{"compound": "fluorinated monoclinic HfO2(-111) surface with 18.3 F atoms per nm²", "system": "one impact of a neutral 75 eV Ar atom, θi = 0°, b = 1.14 Å from F at +1.0 Å and 1.30 Å from Hf at −0.5 Å relative to the top, T_slab = 0 K", "method": "r2SCAN+rVV10 on r2SCAN geometries", "remark": "not checked against measurements; a longer run might end differently; one trajectory, not a mean", "lasting energy change (of the relaxed slab holding the Ar and whatever left it, at rest, over the untouched slab and the free projectile) [eV]": 3.75}
{"compound": "F-terminated Si(100)-(2×1) (one F per dimer atom)", "system": "one impact of a neutral 5 eV F atom, along the normal, straight-in line passing 1.31 Å from Si (z = −2.5 Å) and 0.63 Å from Si (z = −3.9 Å), z from the top, slab at 0 K", "method": "PBEsol on r2SCAN geometries", "remark": "not checked against measurements; one trajectory, not a mean", "lasting energy change (of the relaxed slab holding the F and whatever left it, at rest, over the untouched slab and the free projectile) [eV]": -2.80}